Calculated properties

When an untwisted (0°) GaSe bilayer with AbbA BccB interlayer registry (under a normal load of 8 GPa, stacking sequence read from the bottom, uppercase = anion) is calculated with optB86b-vdW (remark: not checked against measurements; sensitive to the choice of valence shells), the interlayer spacing between the facing atomic planes is 2.545 Å.

We ran rev-vdW-DF2 on the HfSSe/GaSe (top/bottom) heterobilayer, AbbA BcA, HfSSe layer sequence S-Hf-Se from below (site order bottom to top, uppercase = anion, coherently strained layers) (remark: not checked against measurements; sensitive to the choice of valence shells) and found that its interlayer spacing between the facing atomic planes is 3.107 Å.